{"formula": "α-cristobalite SiO₂(101) at a hydroxyl coverage of 4.9 nm⁻² (one OH per silanol Si)", "case": "reaction O-Ta(NtBu)(NEtMe)2* + H2O → O-Ta(NtBu)(NEtMe)(OH)* + HNEtMe (co-reactant's ligand exchange; following O-H* + Ta(NtBu)(NEtMe)3 → O-Ta(NtBu)(NEtMe)2* + HNEtMe; the grafted Ta is bonded to one O of the surface), simulation cell of area 1.63 nm²", "xc": "transition-state theory on rev-vdW-DF2//r2SCAN+rVV10", "remark": "r2SCAN+rVV10 missed its lab check on barriers; a higher saddle may lie on the way; a lower path may exist; the products lie above the transition state; the reference surface relaxed to a lower form", "log10 k for the surface reaction of the adsorbed reactant (k in s⁻¹, 300 °C)": 7.7, "log10 k for the surface reaction of the adsorbed reactant (k in s⁻¹, 400 °C)": 8.3}